Computed values

TASK gives a Si dangling bond (backed by three Si, a model of the Pb1 centre) near the interface of SiO2 on (001) silicon (model 4) (0.8 Å into the Si from interface 2) (remark: one site in one model; one charge is only metastable; the same calculation in HSE06 failed its lab check) an E(+1/0) − E_V, with E_V of Si of -0.39 eV.